DFT results

a 6-atom Pd cluster on Cu(100), lowest form found, unreacted with the surface / RPBE (remark: the same calculation in r2SCAN+rVV10 missed its lab check; a larger cell may hold a lower, longer shape) / island binding energy per atom with respect to well-separated adatoms (> 0 if bound): 0.19 eV / energy released per atom on forming the adsorbed cluster from free gas-phase atoms (positive if exothermic): 3.06 eV / energy to split into supported clusters of 4 and 2 atoms: 0.40 eV / energy to split into supported clusters of 3 and 3 atoms: 0.39 eV
amorphous InGaZnO4, O atom (bonded to 1 In, 1 Ga and 2 Zn; to 1 In, 1 Ga and 1 Zn without the defect; 2.52 Å from the defect) at an O vacancy holding one H (charge +1; as H on metal; the missing O was bonded to 3 In and 1 Zn; nearest metals Zn at 2.1 Å, In at 2.1 Å, In at 2.6 Å, In at 2.8 Å and Ga at 3.0 Å) / r2SCAN (remark: not checked against measurements; a learned potential made the glass; the structure isn't a minimum in HSE06; without the cell's charged background, about 0.2 eV higher per unit of positive charge; with the core hole its sign may differ) / initial-state O 1s binding energy relative to the average for oxygen in the defect-free film: -0.09 eV / initial-state O 1s core-level binding energy shift relative to the same atom in the defect-free structure: 0.12 eV
PtPb3Bi (P42/mnm), r2SCAN structure / HSE06 (remark: without dispersion, so weakly bound layers or chains may lie too far apart) / specific Sharvin conductance, (001) plane: 0.433 ×10¹⁵ S/m² / specific Sharvin conductance, (100) plane: 0.282 ×10¹⁵ S/m² / specific Sharvin conductance, (110) plane: 0.277 ×10¹⁵ S/m² / specific Sharvin conductance, (101) plane: 0.422 ×10¹⁵ S/m² / specific Sharvin conductance, (111) plane: 0.410 ×10¹⁵ S/m²
freestanding HfO2 membrane with (100) faces and 6 cation layers, derived from the monoclinic P21/c polymorph, biaxially strained by +1.5%, no adsorbates / r2SCAN+rVV10 (remark: not checked against measurements) / average cation Bader charge in cation layer 1 from the surface (averaged over both surfaces): 2.57 e / average cation Bader charge in cation layer 2 from the surface (averaged over both surfaces): 2.64 e / average cation Bader charge in cation layer 3 from the surface (averaged over both surfaces): 2.65 e
Cu on Ru's site in amorphous Ru50Ta50, mean over sites / RPBE on r2SCAN geometries (remark: not checked against measurements; a learned potential made the glass; only 2 sites gave a value; sites were chosen for an easy hop of the host's atom) / attractive interaction energy with a neighbouring Ru vacancy (negative if repulsive): -0.12 eV / vacancy exchange barrier with a neighboring Ru vacancy: 0.53 eV
Si(100)-(2×1) with the dangling bond of each dimer atom saturated by H, band of the scissor of CH2 bonded to C and Si (one mode per cell) at the reacting site after the step Si-H* + Si(nPr)(OMe)3 → Si-Si(nPr)(OMe)2* + MeOH, in-plane cell area of 1.2 nm² / PBEsol (remark: the product may have lower forms) / harmonic vibrational frequency: 1363 cm^-1
a vacancy of B in free-standing monolayer h-BN / r2SCAN+rVV10 (remark: not checked against measurements) / neutral formation energy referenced to α-B: 10.06 eV / ΔE_f, neutral charge state, B-rich conditions: 10.06 eV / ΔE_f, neutral charge state, N-rich conditions: 7.37 eV
a-SiO2 slab with 4.1 surface OH per nm², reaction [C4H11O2Si]* + Mo(CO)6 → [C4H11O2Si]Mo(CO)5* + CO at a full inhibitor layer of butyltrihydroxysilane (bound by Si(nBu)(OH)3 + H* → SiC4H11O2* + H2O; 2.8 per nm²), cell footprint 1.45 nm², gas pressure set to 10 Pa / transition-state theory on optB88-vdW//r2SCAN+rVV10 (remark: not checked against measurements; an unconfirmed saddle; one patch of a glass that a learned potential made; the slab has a lower form; with estimated vibrations) / Arrhenius parameter E_a for the rate constant from the adsorbed state at 250 °C: 1.34 eV / log10(k/s⁻¹) from the adsorbed state at 250 °C: -0.5 / log10 of the reverse rate constant in s⁻¹ at 250 °C: 8.5 / log10 of the fraction of impinging molecules that react at 250 °C: -9.2